Simulation summary

r²SCAN on HSE06 geometries run on baddeleyite-type hafnium oxide, Sc–Si complex (Sc_Hf–Si_Hf), charge 0, spin 1/2, about C1 symmetry, nucleus: O with 1 Si at 1.83 Å and 2 Hf at 2.11 Å, 2.48 Å from the atom with the most spin (remark: a lower, rearranged state exists) finished: ¹⁷O NQCC = -2.71 MHz, atomic spin population (Voronoi partitioning) = 0.023 electrons